Computed values

Formula & Symmetry & Case & Method & Volume [Å3/atom] \\
\hline
hexagonal YAgP & P-6m2, No. 187 & - & r²SCAN & 20.1 \\
Pb2SSe & I41/amd & at 2 GPa & PBEsol & 26.2 \\
Au2CuSbSe4 & I-42m & at 0.5 GPa & PBEsol & 24.7 \\
Ga2SiS & I-42d & +2% uniaxial strain along [100] & r²SCAN+D4 & 21.4 \\